At the r²SCAN level, 99Ru Mössbauer spectroscopy of Ca1 In4 Ru2 Y1 (Amm2) shows a site-averaged isomer shift δ_IS (rel. to Ru metal) of -0.41 mm/s.
According to r2SCAN+rVV10, Pb1 Sr1 Te2 (P4/mmm) has an elastic stiffness C11 of 71.5 GPa, an elastic stiffness C12 of 40.8 GPa, an elastic stiffness C13 of 9.4 GPa, an elastic stiffness C33 of 103 GPa, an elastic stiffness C44 of 12.6 GPa and an elastic stiffness C66 of 46.6 GPa.